DFT results

formula & symmetry & method & result \\
\hline
Ir3Sr2O8 & R-3m, rhombohedral & DFT-r2SCAN & formation energy -1.59 eV per atom \\
TiHfN & Cmmm, orthorhombic & DFT-r2SCAN & shear modulus 114 GPa; Young's modulus 290 GPa \\